{"compound": "tetragonal NdAlGe", "space_group": "I4₁md", "method": "DFT-r2SCAN", "density [g/cm³]": 6.06, "energy above competing phases [meV/atom]": -61, "states at Fermi level [per eV per atom]": 0.06}